With r²SCAN, we obtain for MnCo₂Ru (space group F4̄3m) a formation energy of 0.06 eV/atom.